Benchmark for K2NaCuF6 (Fm-3m)

Lattice constant a. Measurements give 8.203 Å (cubic elpasolite). Calculations give 8.179 Å with r2SCAN and 8.23 Å with PBEsol.